Q: What does PBEsol give for CuHgO2 (C2/m)?
A: The unit-cell edge length a is 6.861 angstrom, the unit cell dimension b is 2.947 angstrom, the length of lattice vector c is 6.267 angstrom, the calculated density is 8.973 g cm⁻³, the average nearest-neighbor distance is 1.945 angstrom and the β angle of the conventional unit cell is 120.1 deg.

Q: What does r2SCAN give for Sr3SeF3 (R-3, #148)?
A: The unit-cell edge length a is 7.284 angstrom and the length of lattice vector c is 21.09 angstrom.

Task: estimate the r2SCAN result for a S-for-O substitution (S_O) in TlSbO3 (R-3, #148) (site fraction 1/18).
Answer: unit-cell edge length a 5.395 angstrom, length of lattice vector c 22.84 angstrom, average distance from the dopant site to its 2 nearest neighbors 2.457 angstrom and ΔV/V (per-atom volumes) 4.197 %

Task: estimate the r2SCAN result for a Si-for-Ge substitution (Si_Ge) in Hf3Ge (P1, #1) (site fraction 1/8).
Answer: unit-cell edge length a 5.429 angstrom, unit cell dimension b 8.195 angstrom, length of lattice vector c 8.188 angstrom, average distance from the dopant site to its 9 nearest neighbors 2.802 angstrom and ΔV/V (per-atom volumes) -0.292 %

Q: What does HSE06+D3 give for an Al-for-In substitution (Al_In) (site 2 of 2) in γ-indium monoselenide (25% Al doping)?
A: The unit-cell edge length a is 3.949 angstrom, the length of lattice vector c is 25.62 angstrom, the average distance from the dopant site to its 4 nearest neighbors is 2.544 angstrom and the ΔV/V (per-atom volumes) is -4.118 %.

Q: What does r2SCAN give for Ag2HgSe2 (C2/m, #12)?
A: The unit-cell edge length a is 6.471 angstrom, the unit cell dimension b is 6.001 angstrom and the length of lattice vector c is 6.735 angstrom.

Task: estimate the r2SCAN result for K2Pd3Te4 (Fmmm, #69).
Answer: unit-cell edge length a 6.600 angstrom, unit cell dimension b 11.99 angstrom, length of lattice vector c 13.89 angstrom, calculated density 5.486 g cm⁻³, average nearest-neighbor distance 2.888 angstrom and shortest interatomic contact 2.631 angstrom

Q: What does HSE06 give for KGaTe2 (I-42d, #122)?
A: The unit-cell edge length a is 7.843 angstrom, the length of lattice vector c is 9.590 angstrom, the calculated density is 4.099 g cm⁻³, the average nearest-neighbor distance is 2.848 angstrom and the mean interatomic distance between gallium and its 4 nearest neighbouring atoms is 2.629 angstrom.

Task: estimate the r2SCAN result for MgZn3SSe3 (P3m1, #156).
Answer: unit-cell edge length a 3.996 angstrom and length of lattice vector c 13.17 angstrom

Task: estimate the r2SCAN result for AuCu2 (I41/amd).
Answer: unit-cell edge length a 3.763 angstrom, length of lattice vector c 23.00 angstrom, calculated density 13.22 g cm⁻³, average nearest-neighbor distance 2.629 angstrom and shortest interatomic contact 2.620 angstrom

Task: estimate the r2SCAN result for MgLa2Cu3Zn4 (P-4m2).
Answer: unit-cell edge length a 4.183 angstrom and length of lattice vector c 10.97 angstrom

Task: estimate the r2SCAN result for Rh substituting for Co in TiIrCo4 (F-43m) (1 in 16) (remark: doubtful).
Answer: unit-cell edge length a 6.662 angstrom, average distance from the dopant site to its 6 nearest neighbors 2.427 angstrom and ΔV/V (per-atom volumes) 1.698 %